Computed values

We ran DFT-r2SCAN on CaMgH in No. 129 and found that its mean atomic volume is 20.9 Å^3/atom.